Calculated properties

ZrAl2Si [I4/mmm] was studied in hybrid DFT (HSE06), where its E_f equals -0.51 eV/atom.
Within DFT-PBEsol, Ca3Zr2TiN6 [C2/m] is found to have an E_f of -1.60 eV/atom.
Fe3PtCo2 [Cmmm] was studied in DFT-PBEsol, where its E_f equals -0.02 eV/atom.
AuSbSn [F-43m] was studied in WC, where its E_f equals -0.01 eV/atom.